Simulation summary

| Compound | System | Theory | Remark | Solution energy (from the free gas, negative if bound) [eV] |
|---|---|---|---|---|
| a-SiO2 | one CO molecule, most stable site in a single supercell, center 3.07 Å from the nearest unperturbed host atom, shortest guest–host distance d(C–O) = 3.04 Å | rev-vdW-DF2 on r2SCAN+rVV10 geometries | not checked against measurements; a learned potential made the glass | -0.25 |